DFT results

DFT-HSE06 gives calcium thiocyanate (C2/c) a calculated smallest direct gap of 4.73 eV.

DFT-HSE06 gives Ag2PbO2 (C2/c) a calculated smallest direct gap of 2.51 eV and a calculated Eg^SOC of 2.06 eV.

DFT-HSE06 predicts that ordered Cd₀.₇₅Zn₀.₂₅S (P-43m) has a calculated smallest direct gap of 2.37 eV and a calculated Eg^SOC of 2.35 eV.

DFT-HSE06 gives Be₂CuGaTe₄ (I-42m) a calculated smallest direct gap of 2.30 eV and a calculated Eg^SOC of 1.36 eV.

DFT-HSE06 predicts that Mg₂N₃Nb (P2₁/c) has a calculated smallest direct gap of 2.21 eV and a calculated Eg^SOC of 2.21 eV.

r2SCANh predicts that GaIn₅Lu₆O₁₈ (Cm) has a calculated smallest direct gap of 3.42 eV, a mass density of 8.34 g/cc and an energy above the lowest-energy combination of other phases of 28 meV per atom.

DFT-HSE06 gives CdGa₂Se₂ (R-3m) a calculated smallest direct gap of 0.89 eV.

DFT-HSE06 gives brownmillerite C4AF a calculated smallest direct gap of 3.32 eV.

DFT-HSE06 predicts that ordered AgIn₀.₅Al₀.₅Se₂ (I-4) has a calculated smallest direct gap of 1.61 eV.

In the lab, SrSc2O4 (Pnma) shows a density of 4.59 g/cm³. r2SCANh gives strontium scandate (Cmcm) a calculated smallest direct gap of 4.32 eV, a mass density of 4.58 g/cc and an energy above the lowest-energy combination of other phases of 34 meV per atom.

r2SCAN+U predicts that B₂NiO₆Zr (R-3) has a calculated smallest direct gap of 4.02 eV and a calculated Eg^SOC of 3.99 eV.

In experiments on CaY2S4 (Pnma), the density is 3.48 g/cm³ (Yb3S4 type, low-temperature modification, X-ray). DFT-HSE06 gives CaY2S4 (Pnma) a calculated smallest direct gap of 2.72 eV, a calculated Eg^SOC of 2.72 eV, a mass density of 3.47 g/cc and an energy above the lowest-energy combination of other phases of 25 meV per atom.

DFT-HSE06 gives Li₂MnO₁₀Si₄ (P-1) a calculated smallest direct gap of 4.48 eV.

Measurements on PbSO3 (P21/m) find a density of 6.44 g/cm³ (scotlandite, monoclinic, calculated from X-ray cell). DFT-HSE06 predicts that scotlandite (lead(II) sulfite) has a calculated smallest direct gap of 4.36 eV, a calculated Eg^SOC of 3.79 eV, a mass density of 6.36 g/cc and an energy above the lowest-energy combination of other phases of 120 meV per atom.

DFT-HSE06 predicts that ordered PbTe₀.₈Se₀.₂ (R-3m) has a calculated smallest direct gap of 1.01 eV and a calculated Eg^SOC of 0.13 eV.

DFT-HSE06 gives Al₂GeMgN₄ (Pmn2₁) a calculated smallest direct gap of 4.85 eV.